Task: estimate the r²SCAN+rVV10 result for Cs$_{2}$LuScS$_{4}$ (cesium lutetium scandium sulfide) (No. 164).
Answer: formation energy -2.06 eV/atom

Task: estimate the r²SCAN result for AcB$_{2}$O$_{4}$I (No. 2).
Answer: formation energy -2.81 eV/atom

Task: estimate the r²SCAN result for V3Ru4Ga (Pmmm).
Answer: formation energy -0.40 eV/atom

Q: What does r²SCAN give for UPdIn (P-62m)?
A: The formation energy is -0.48 eV/atom.

Q: What does r²SCAN+rVV10 give for PtSO$_{4}$ (No. 9)?
A: The formation energy is -0.96 eV/atom.

Q: What does r²SCAN give for Ca2Pt3CuGe4 (P-4m2)?
A: The formation energy is -0.73 eV/atom.

Task: estimate the r²SCAN result for Sc$_{2}$AgGa$_{9}$ intermetallic (No. 123).
Answer: formation energy -0.27 eV/atom

Task: estimate the r²SCAN result for AuSbAs$_{2}$ (No. 12).
Answer: formation energy 0.00 eV/atom

Q: What does r²SCAN give for Pd$_{2}$Pt$_{6}$In intermetallic (No. 12)?
A: The formation energy is -0.18 eV/atom.

Task: estimate the r²SCAN+rVV10 result for Cs$_{3}$BaCa$_{2}$Cl$_{9}$ (cesium barium calcium chloride) (No. 164).
Answer: formation energy -2.67 eV/atom

Task: estimate the r²SCAN+rVV10 result for CsRbLiI$_{3}$ (cesium rubidium lithium iodide) (No. 63).
Answer: formation energy -1.63 eV/atom

Q: What does r²SCAN give for La$_{2}$IrS$_{5}$ (lanthanum iridium sulfide) (No. 55)?
A: The formation energy is -1.66 eV/atom.